Calculations on an antiparallel bilayer of ZrSe2 with its upper layer shifted 1/6 of the cell's long diagonal from AbC CbA stacking (sites lettered from the bottom, anions in capitals, AbC AcB is at 1/3) with r2SCAN+rVV10 (remark: not checked against measurements) yield a ΔE vs. AbC AcB stacking of 41.48 meV per unit cell, a vertical distance between the nearest atomic planes of adjacent layers of 3.459 Å and an electrostatic potential step Δφ across the slab (vacuum above minus below) of 14.6 mV.
With DFT-LDA, we obtain for antiparallel-stacked bilayer SnSe2 (AbC CbA) (at -2% biaxial strain, sites lettered from the bottom, anions in capitals) (remark: not checked against measurements) a ΔE vs. AbC AcB stacking of 97.76 meV per unit cell and a vertical distance between the nearest atomic planes of adjacent layers of 3.732 Å.